Task: estimate the RPBE ΔSCF on r2SCAN+rVV10 geometries result for a surface Al atom (bonded to 6 Ru and 4 Al, and to Cl of the adsorbate; level with the adsorbate-free surface's top heavy atom) beside reacted TiCl4 (split into Cl3Ti (on Al and Ru) and Cl (on Al and Ru)) on clean RuAl(110) (coverage 1.00 per nm²) (remark: its lab check passed, but had no case like this; its calibration, in a metal, may not carry over; other products may be lower).
Answer: Al 2p3/2 BE (vs. EF, one-point calibration to experiment) 72.47 eV

Task: estimate the HSE06 ΔSCF on r2SCAN+rVV10 geometries result for a surface Al atom (bonded to 4 O, and to F of the adsorbate; 3.0 Å below the adsorbate-free surface's top heavy atom) beside reacted HF (split into F (on Al) and H (on O)) on non-crystalline Al2O3 carrying 7.2 fluorine atoms per nm² of surface (coverage 0.90 per nm²) (remark: its lab check passed, but had no case like this; one small patch, and a learned potential made the glass; the surface is metastable, as it has a lower form; its calibration, in a metal, may not carry over; other products may be lower).
Answer: Al 2p3/2 XPS binding energy referred to the vacuum level of the surface before adsorption and calibrated to a single measured peak 81.89 eV